First-principles data

Calculations on interstitial H (charge +1; 2.1 Å into the amorphous SiO2 from the interface; nearest its centre are H at 0.0 Å, O at 1.0 Å and Si at 2.3 Å) in a stack of a-HfO<sub>2</sub>/a-SiO<sub>2</sub> stack with PBEsol on HSE06 geometries (remark: atoms' shifts narrowly missed their lab check; one small model of the interface) yield an initial-state Si 2p binding-energy shift caused by the defect (one atom 3.3 Å from the defect's centre) of 0.39 eV, an initial-state Si 2p binding-energy shift caused by the defect (one atom 3.4 Å from the defect's centre) of 0.22 eV, an initial-state O 1s binding-energy shift caused by the defect (one atom 3.5 Å from the defect's centre) of 0.35 eV and an initial-state Si 2p binding-energy shift caused by the defect (one atom 3.6 Å from the defect's centre) of 0.38 eV.
Calculations on the reaction AlMe3 → C3H8Al* + H* (by C-H scission; AlMe3 = trimethylaluminium) on bare ruthenium(0001) (surface cell area 1.01 nm², p = 10 Pa) with transition-state theory on optB88-vdW//r²SCAN+rVV10 (remark: r2SCAN+rVV10 missed its lab check on sticking probabilities; a lower path may exist; with estimated vibrations) yield a Arrhenius activation energy of the reaction from the adsorbed state (250 °C) of 0.50 eV, a log10 of the rate constant of the reaction from the adsorbed state in s⁻¹ (250 °C) of 9.0 and a log10 of the reaction probability per collision (250 °C) of 0.0.